DFT results

vdW-DF-C09 gives rhombohedral RhMgF₆ (R3̄, rhombohedral) a magnetic moment per atom of 0.12 μB per atom.
SCAN+rVV10 gives tetragonal Mn₂YGeSi (I4mm, tetragonal) a magnetic moment per atom of 0.86 μB per atom.
DFT (PBEsol) gives monoclinic FeRbS₂ (C2/c, monoclinic) a magnetic moment per atom of 0.00 μB per atom.
AM05+U gives Co3InN (Pm-3m) a magnetic moment per atom of 0.47 μB per atom.
DFT-LDA gives cubic GaInMn₆C₂ (Fm3̄m, cubic) a magnetic moment per atom of 1.25 μB per atom.
HSE06 hybrid DFT predicts that monoclinic CoFe₂Ir₆Zr₃ (C2/m, monoclinic) (remark: doubtful: the cell isn't fully relaxed) has a magnetic moment per atom of 0.86 μB per atom.
WC gives tetragonal Co₂RuScC (P4/mmm, tetragonal) a magnetic moment per atom of 0.19 μB per atom.
HSE12 gives L12 FePd3 (Pm-3m) a magnetic moment per atom of 1.15 μB per atom. When it is measured, the saturation moment per atom is 1.06 μB (Cu3Au type, 300 K).
PBEsol+SOC gives tetragonal VNi₂AgS₄ (P4̄2m, tetragonal) (uniaxial [110] strain of -1.2%) a magnetic moment per atom of 0.20 μB per atom.
DFT (PBEsol) gives hexagonal Cd₂Ti (P6/mmm, hexagonal) a magnetic moment per atom of 0.07 μB per atom.
DFT-LDA predicts that tetragonal NiK₂Br₅ (I4mm, tetragonal) has a magnetic moment per atom of 0.12 μB per atom.
PBEsol+SOC predicts that VMnIrNi (Pmmm) (+2% uniaxial strain along [100]) (remark: doubtful) has a magnetic moment per atom of 0.47 μB per atom.
DFT-LDA predicts that orthorhombic CrCuO₂ (Cmcm, orthorhombic) (uniaxial [100] strain of +3%) has a magnetic moment per atom of 0.00 μB per atom.
optB86b-vdW predicts that BaMn2Sn2 (I4/mmm) (+1.5% shear strain between [100] and [001]) has a magnetic moment per atom of 0.00 μB per atom.
DFT-LDA gives tetragonal AgCoHf₄ (P4/mmm, tetragonal) a magnetic moment per atom of 0.00 μB per atom.
r2SCAN meta-GGA predicts that rhombohedral MnCaSi₂O₆ (R3̄, rhombohedral) (uniaxial [112̄0] strain of -1%) has a magnetic moment per atom of 0.50 μB per atom.
HISS predicts that tetragonal VGdO₄ (P4/nbm, tetragonal) (uniaxial [110] strain of -1%) has a magnetic moment per atom of 1.17 μB per atom.
r2SCAN meta-GGA predicts that hexagonal MnO (P6₃mc, hexagonal) (remark: not the ground state) has a magnetic moment per atom of 2.50 μB per atom.
DFT-LDA gives rhombohedral SnCoF₆ (R3̄, rhombohedral) (remark: doubtful: it relaxed to a cell whose proportions differ from the given one's by over 8%) a magnetic moment per atom of 0.38 μB per atom.
SCAN gives WFe2Ni (P4/mmm) a magnetic moment per atom of 0.50 μB per atom.
r2SCAN+SOC predicts that rhombohedral TiSiCSn (R3m, rhombohedral) has a magnetic moment per atom of 0.46 μB per atom.
PBEsol+SOC predicts that ZnCrP2O7 (P1) has a magnetic moment per atom of 0.36 μB per atom.
r2SCAN meta-GGA gives tetragonal MnCs₂F₂Cl₄ (I4/mmm, tetragonal) a magnetic moment per atom of 0.33 μB per atom.
HSE06 hybrid DFT predicts that EuCuSF (P4/nmm) has a magnetic moment per atom of 1.75 μB per atom.